DFT results

compound  space group  system  theory  remark  result
wurtzite GaN  P63mc  Al on Ga's site next to Li on Ga's site, net spin 3 μB at charge +1 and 2 μB at charge 0  HISS + one-dimensional multiphonon theory with HSE06 coupling  the same atoms are lower as another defect; the spin is unsure; such values missed their lab check badly, and real capture can be far faster  direct multiphonon capture cross-section at 300 K (hole capture at charge 0) 5.7e-15 cm²
rutile GeO2  P42/mnm  Au on Ge's site, net spin 0 μB at charge +1 and 1 μB at charge 0, in a metastable form at charge 0  HSE06 + one-dimensional multiphonon theory  the carrier changes its orbital on the way; from an extrapolated curve; other routes probably dominate; such values missed their lab check badly, and real capture can be far faster  direct multiphonon capture cross-section at 300 K (electron capture at charge +1) 7.7e-16 cm²; direct multiphonon capture cross-section at 150 K (electron capture at charge +1) 1.3e-15 cm²; direct multiphonon capture cross-section at 450 K (electron capture at charge +1) 6.5e-16 cm²; direct multiphonon capture coefficient at 300 K (electron capture at charge +1) 1.7e-08 cm³/s; activation energy of the capture cross-section near 300 K (electron capture at charge +1) -0.01 eV
monoclinic HfO$_{2}$  #14  H$_{i}$-S$_{O}$ complex, 3-coordinate O site, mean O–Hf bond length 2.08 Å, spin-only moments 1 μB (charge 0) and 0 μB (charge -1)  HSE06 + one-dimensional multiphonon theory  one charge is never the lowest (negative U); the host also self-traps holes; from an extrapolated curve; other routes probably dominate; such values missed their lab check badly, and real capture can be far faster  direct multiphonon capture cross-section at 300 K (hole capture at charge -1) 2.8e-20 cm²; direct multiphonon capture cross-section at 150 K (hole capture at charge -1) 7.9e-21 cm²; direct multiphonon capture cross-section at 450 K (hole capture at charge -1) 1.1e-19 cm²; direct multiphonon capture coefficient at 300 K (hole capture at charge -1) 1.9e-13 cm³/s; activation energy of the capture cross-section near 300 K (hole capture at charge -1) 0.08 eV
diamond-cubic Ge  #227  In$_{Ge}$-In$_{Ge}$ complex, total spin moment of 0 μB in the 0 charge state and 1 μB in the -1 charge state  DD-r2SCAN + one-dimensional multiphonon theory with HSE06 coupling  the pair isn't bound at some charges; from an extrapolated curve; other routes probably dominate; such values missed their lab check badly, and real capture can be far faster  direct multiphonon capture cross-section at 300 K (electron capture at charge 0) 5.6e-18 cm²